DFT results

Task: estimate the r²SCAN result for ReSi3P3 (No. 160).
Answer: mean atomic volume 19.0 Å³/atom

Task: estimate the r²SCAN result for RhGeRuTe3 (001) (No. 4) (slab: large).
Answer: ΔE_ads(OH) at the r²SCAN level 0.59 eV, ΔE_ads(OOH) at the r²SCAN level 3.79 eV and E_ads(OH) − E_ads(OOH) (r2SCAN) -3.2 eV

Q: What does r²SCAN+rVV10 give for NaPtSc6I12 (R-3)?
A: The bulk modulus B0 is 23 GPa.

Task: estimate the r²SCAN result for intermetallic Zr3In (No. 51).
Answer: shear modulus of elasticity 45 GPa and elastic modulus 117 GPa

Task: estimate the r²SCAN result for CuLi2SbS4 (No. 121).
Answer: bulk modulus B0 45 GPa

Q: What does LDA give for Fe2GaB2 (iron gallium boride) (No. 65) (compare: mixture)?
A: The calculated LDA band gap is 0.00 eV.

Q: What does HSE06 give for BiVO4 (bismuth vanadium oxide) (No. 11)?
A: The calculated energy band gap is 4.06 eV.

Task: estimate the r²SCAN+rVV10 result for Na4AgCl6 (sodium silver chloride) (No. 9).
Answer: mean atomic volume 23.0 Å³/atom

Q: What does r²SCAN give for W3Ir3C2 (tungsten iridium carbide) (No. 187)?
A: The ΔEf is -0.08 eV/atom.

Q: What does r²SCAN give for the (001) surface of LaRuGe (P4/nmm)?
A: The γ_surf is 0.42 J m⁻².

Q: What does optB86b-vdW give for SiPN (Pnma)?
A: The magnetic moment is 0.00 Bohr magnetons per atom.

Q: What does r²SCAN give for the (20-21) surface of Ti3N (titanium nitride) (No. 182)?
A: The work function Φ is 3.13 eV.